DFT results

compound; space group; functional; result
Ca5La3Cu8O16; P4/mmm; r²SCAN; "transparency bandwidth above the lowest plasmon energy 0.22 eV; width of the photon-energy interval showing hyperbolic behaviour 1.48 eV; CIELAB chroma C*ab 8; CIELAB L* 42; CIELAB a* 2; b* (yellowness/blueness) -8"
Ca2Y4Te5Cl2; R-3m; r²SCAN+rVV10; "transparency bandwidth above the lowest plasmon energy 0.00 eV; width of the photon-energy interval showing hyperbolic behaviour 0.31 eV; CIELAB chroma C*ab 16; CIELAB L* 43; CIELAB a* 14; b* (yellowness/blueness) 6"
Sc3Zr2N5; I4/mmm; r²SCAN+rVV10; "transparency bandwidth above the lowest plasmon energy 0.55 eV; width of the photon-energy interval showing hyperbolic behaviour 0.00 eV; CIELAB chroma C*ab 66; CIELAB L* 58; CIELAB a* 61; b* (yellowness/blueness) 23"
Ca4MgNi3H12; Im-3m; r²SCAN; "transparency bandwidth above the lowest plasmon energy 0.06 eV; width of the photon-energy interval showing hyperbolic behaviour 0.00 eV; CIELAB chroma C*ab 2; CIELAB L* 68; CIELAB a* 2; b* (yellowness/blueness) -1"
O3-NaTiO2; R-3m; r²SCAN; "transparency bandwidth above the lowest plasmon energy 3.05 eV; CIELAB chroma C*ab 36; CIELAB L* 32; CIELAB a* 36; b* (yellowness/blueness) -3; minimum plasma frequency over polarization directions 0.03 eV"
Cu5S2Cl3; C2; r²SCAN; "transparency bandwidth above the lowest plasmon energy 0.29 eV; width of the photon-energy interval showing hyperbolic behaviour 0.00 eV; CIELAB chroma C*ab 17; CIELAB L* 37; CIELAB a* -6; b* (yellowness/blueness) 16"
Tm5S7; C2/m; r²SCAN+rVV10; "transparency bandwidth above the lowest plasmon energy 0.17 eV; width of the photon-energy interval showing hyperbolic behaviour 0.59 eV; CIELAB chroma C*ab 9; CIELAB L* 46; CIELAB a* 2; b* (yellowness/blueness) -8"
Li2Zr2N3; R-3m; r²SCAN+rVV10; "transparency bandwidth above the lowest plasmon energy 0.20 eV; width of the photon-energy interval showing hyperbolic behaviour 1.13 eV; CIELAB chroma C*ab 19; CIELAB L* 68; CIELAB a* -6; b* (yellowness/blueness) 18"
Na2Cu3Se3; Cmcm; r²SCAN+rVV10; "transparency bandwidth above the lowest plasmon energy 1.42 eV; width of the photon-energy interval showing hyperbolic behaviour 1.47 eV; CIELAB chroma C*ab 16; CIELAB L* 34; CIELAB a* 3; b* (yellowness/blueness) -16"
Ca3YO4; I4/mmm; r²SCAN; "transparency bandwidth above the lowest plasmon energy 3.33 eV; width of the photon-energy interval showing hyperbolic behaviour 0.00 eV; CIELAB chroma C*ab 105; CIELAB L* 67; CIELAB a* 34; b* (yellowness/blueness) 99"
K3Mo2O7; I4/mmm; r²SCAN+rVV10; "transparency bandwidth above the lowest plasmon energy 1.44 eV; width of the photon-energy interval showing hyperbolic behaviour 0.71 eV; CIELAB chroma C*ab 16; CIELAB L* 44; CIELAB a* 0.00; b* (yellowness/blueness) -16"
AlTi4Si2N8; P63mc; r²SCAN; "transparency bandwidth above the lowest plasmon energy 0.02 eV; width of the photon-energy interval showing hyperbolic behaviour 0.54 eV; CIELAB chroma C*ab 23; CIELAB L* 39; CIELAB a* 17; b* (yellowness/blueness) -16"
Mg3VO2N2; R-3m; r²SCAN; "transparency bandwidth above the lowest plasmon energy 0.29 eV; width of the photon-energy interval showing hyperbolic behaviour 0.13 eV; CIELAB chroma C*ab 13; CIELAB L* 49; CIELAB a* 2; b* (yellowness/blueness) -13"
BaLa4O6; Cmcm; r²SCAN; "transparency bandwidth above the lowest plasmon energy 0.02 eV; width of the photon-energy interval showing hyperbolic behaviour 0.83 eV; CIELAB chroma C*ab 21; CIELAB L* 40; CIELAB a* 19; b* (yellowness/blueness) 10"
NaHg; Pm-3m; r²SCAN+rVV10; "transparency bandwidth above the lowest plasmon energy 0.06 eV; width of the photon-energy interval showing hyperbolic behaviour 0.00 eV; CIELAB chroma C*ab 65; CIELAB L* 97; CIELAB a* -20; b* (yellowness/blueness) 62"
Sn2SbO6; P42/mnm; r²SCAN+rVV10; "transparency bandwidth above the lowest plasmon energy 0.32 eV; width of the photon-energy interval showing hyperbolic behaviour 0.00 eV; CIELAB chroma C*ab 22; CIELAB L* 41; CIELAB a* 7; b* (yellowness/blueness) 20"
In3SnO6; Ibca; r²SCAN; "transparency bandwidth above the lowest plasmon energy 2.91 eV; width of the photon-energy interval showing hyperbolic behaviour 0.00 eV; CIELAB chroma C*ab 20; CIELAB L* 16; CIELAB a* 12; b* (yellowness/blueness) -16"
KB4N4; R3m; r²SCAN+rVV10; "transparency bandwidth above the lowest plasmon energy 3.49 eV; width of the photon-energy interval showing hyperbolic behaviour 0.77 eV; CIELAB chroma C*ab 11; CIELAB L* 46; CIELAB a* 2; b* (yellowness/blueness) 11"
LuMgHf2N4; Imma; r²SCAN; "transparency bandwidth above the lowest plasmon energy 1.14 eV; width of the photon-energy interval showing hyperbolic behaviour 0.00 eV; CIELAB chroma C*ab 30; CIELAB L* 30; CIELAB a* 12; b* (yellowness/blueness) -27"
LiHf3N4; I4/mmm; r²SCAN; "transparency bandwidth above the lowest plasmon energy 0.46 eV; width of the photon-energy interval showing hyperbolic behaviour 0.27 eV; CIELAB chroma C*ab 22; CIELAB L* 42; CIELAB a* 8; b* (yellowness/blueness) -21"
Ba8Bi6O21; P-1; r²SCAN; "transparency bandwidth above the lowest plasmon energy 0.25 eV; width of the photon-energy interval showing hyperbolic behaviour 0.00 eV; CIELAB chroma C*ab 7; CIELAB L* 48; CIELAB a* 5; b* (yellowness/blueness) 5"
ordered CuSe0.5S0.5; P4/nmm; r²SCAN; "transparency bandwidth above the lowest plasmon energy 0.06 eV; width of the photon-energy interval showing hyperbolic behaviour 0.00 eV; CIELAB chroma C*ab 36; CIELAB L* 48; CIELAB a* 34; b* (yellowness/blueness) -12"
K5TaO4; P4/nbm; r²SCAN; "transparency bandwidth above the lowest plasmon energy 4.47 eV; width of the photon-energy interval showing hyperbolic behaviour 1.22 eV; CIELAB chroma C*ab 48; CIELAB L* 49; CIELAB a* 2; b* (yellowness/blueness) 48"
Ba3InTa4O12; Im-3m; r²SCAN; "transparency bandwidth above the lowest plasmon energy 2.89 eV; width of the photon-energy interval showing hyperbolic behaviour 0.00 eV; CIELAB chroma C*ab 44; CIELAB L* 24; CIELAB a* 41; b* (yellowness/blueness) -14"
Cs2Au3; Immm; r²SCAN; "transparency bandwidth above the lowest plasmon energy 0.07 eV; width of the photon-energy interval showing hyperbolic behaviour 0.52 eV; CIELAB chroma C*ab 10; CIELAB L* 48; CIELAB a* -2; b* (yellowness/blueness) -10"
KMoO3; Pm-3m; r²SCAN; "transparency bandwidth above the lowest plasmon energy 1.18 eV; width of the photon-energy interval showing hyperbolic behaviour 0.00 eV; CIELAB chroma C*ab 77; CIELAB L* 53; CIELAB a* 68; b* (yellowness/blueness) 35"
Cu3ZnS3Cl; R3m; r²SCAN; "transparency bandwidth above the lowest plasmon energy 1.21 eV; width of the photon-energy interval showing hyperbolic behaviour 0.00 eV; CIELAB chroma C*ab 10; CIELAB L* 46; CIELAB a* -8; b* (yellowness/blueness) 7"
Ba6Bi3O2; I4/mmm; r²SCAN; "transparency bandwidth above the lowest plasmon energy 0.85 eV; width of the photon-energy interval showing hyperbolic behaviour 0.00 eV; CIELAB chroma C*ab 4; CIELAB L* 58; CIELAB a* -1; b* (yellowness/blueness) -4"
KLi2Ba3Ag2Po2Te6; Cmm2; r²SCAN+rVV10; "transparency bandwidth above the lowest plasmon energy 0.60 eV; width of the photon-energy interval showing hyperbolic behaviour 1.70 eV; CIELAB chroma C*ab 31; CIELAB L* 48; CIELAB a* 31; b* (yellowness/blueness) -4"
Na3Sc3Zr2O6N2; R-3m; r²SCAN+rVV10; "transparency bandwidth above the lowest plasmon energy 0.53 eV; width of the photon-energy interval showing hyperbolic behaviour 1.48 eV; CIELAB chroma C*ab 16; CIELAB L* 45; CIELAB a* -7; b* (yellowness/blueness) -15"
Zn3In20SnO32; P-43m; r²SCAN+rVV10; "transparency bandwidth above the lowest plasmon energy 0.00 eV; width of the photon-energy interval showing hyperbolic behaviour 0.00 eV; CIELAB chroma C*ab 9; CIELAB L* 28; CIELAB a* 5; b* (yellowness/blueness) -7"
Ba7Bi8O24; P-4m2; r²SCAN; "transparency bandwidth above the lowest plasmon energy 0.52 eV; width of the photon-energy interval showing hyperbolic behaviour 0.00 eV; CIELAB chroma C*ab 17; CIELAB L* 36; CIELAB a* -9; b* (yellowness/blueness) -15"